Simulation summary

formula & case & theory & remark & energy relative to 0.25 perovskite SrZrO3 + 0.75 perovskite SrHfO3 [meV per formula unit] \\
\hline
Hf-substituted perovskite SrZrO$_{3}$ (6 Hf on Zr sites per 8 formula units) & single quasi-random supercell, zero stress & DFT (LDA) & not checked against measurements & 0.6 \\